First-principles data

| crystal | symmetry | case | method | remark | result |
|---|---|---|---|---|---|
| Fe2Co | I4/mmm, tetragonal | - | PBEsol | - | intrinsic (phonon-limited) resistivity along the easy transport direction at 300 K 2.15 μΩ cm; average phonon-limited current spin polarization 86 %; abs(mean current spin polarization), e–ph scattering only 86 %; maximum spin polarization of the phonon-limited current over all directions 90 % |
| K2MgTe2 | Cmc21, orthorhombic | - | r2SCAN+rVV10 | without LO-TO splitting | top zone-centre optical mode 249 cm-1 |
| LiMgV4N6 | P6322, hexagonal | - | r2SCAN | - | volume per atom 8.5 Å^3/atom |
| MgAl10N2O19 | C2/m | - | HSE06 | - | calculated band gap 2.64 eV |
| TaN | P-62m | spin-orbit: if heavy | the bands' velocities (r2SCAN, with PBEsol's spin-orbit correction) | - | r²SCAN intraband plasma frequency with spin-orbit coupling correction, if any 3.20 eV |
| Mg2PdO4 | Cmmm, orthorhombic | - | r2SCAN | - | net spin moment 0.00 μ_B/atom |
| Ir2Si | Fm-3m, cubic | - | r2SCAN | - | volume per atom 14.7 Å^3/atom |
| ordered PbSb0.25P0.75 | P-3, trigonal | (0001) facet | r2SCAN+rVV10 | - | specific surface energy 0.18 J/m^2 |
| BaYSbS4 | Pnma, orthorhombic | - | r2SCAN, on the structure from HSEsol, of the electrons alone, at long wavelengths | - | n_r2SCAN 2.698; Δn (r2SCAN) 0.271 |
| Hg3W8Se16 | P-3m1, trigonal | - | r2SCAN+rVV10 | - | crystal density 9.04 g/cc; formation energy with respect to competing phases 33 meV per atom; E_coh per atom 4.68 eV atom⁻¹ |
| ordered Mg0.25Zn0.75Se | I-42m, tetragonal | - | r2SCAN | - | crystal density 4.72 g/cc; formation energy with respect to competing phases 11 meV per atom; E_coh per atom 3.02 eV atom⁻¹ |
| BaSrSn | Pnma | (001) surface | r2SCAN | - | specific surface energy 0.53 J/m^2 |